With PBEsol on HSE06 geometries, we obtain for a vacancy of B next to a vacancy of N in BN (space group F-43m) (charge +1, spin 1/2, about Cs symmetry) a total boron spin population of 0.02 electrons and a total nitrogen spin population of 0.98 electrons.
With PBEsol on HSE06 geometries, we obtain for B on Si's site next to N on Si's site in diamond cubic Si (space group Fd-3m) (charge -1, spin 1/2, about C3v symmetry) (remark: sensitive to the k-mesh) a total boron spin population of 0.24 electrons, a total nitrogen spin population of 0.03 electrons and a total silicon spin population of 0.73 electrons.
Calculations on interstitial B in 4H-SiC (space group P6_3mc, #186) (4H stacking, Q = 0 e, electron spin 1/2, symmetry ≈ Cs) with HSE (remark: this charge is never the stable one) yield a total boron spin population of 0.07 electrons, a total carbon spin population of 0.64 electrons and a total silicon spin population of 0.29 electrons.
Calculations on B incorporated on the Si sublattice complexed with C incorporated on the O sublattice in α-quartz SiO2 (space group P3_221, #154) (-1 charge state, S = 1, near-C1 symmetry) with DD-PBE0 on HSE06 geometries yield a total boron spin population of 0.00 electrons, a total carbon spin population of 1.69 electrons, a total oxygen spin population of 0.21 electrons and a total silicon spin population of 0.09 electrons.